* orthorhombic CrOCl in Pmmn, freestanding sheet, 1 layer: LDA+U valence band maximum below the vacuum level 6.7 eV